Task: estimate the r2SCAN result for PbLaO2Br (I4mm).
Answer: electron effective mass 0.47 m_e

Task: estimate the TPSS result for SnHfO3 (P21/m).
Answer: electron effective mass 1.11 m_e

Q: What does r2SCAN give for GaAlIn₂Se₆ (P1)?
A: The formation energy is -0.8 eV/atom.

Q: What does r2SCAN+D3(BJ)-ATM give for GaMg₂CsSe₄ (I4̄2m)?
A: The formation energy is -1.2 eV/atom.